Simulation summary

1. CsCo2PdBr8 in R-3: r2SCAN+U+rVV10 net magnetic moment 0.42 μB per atom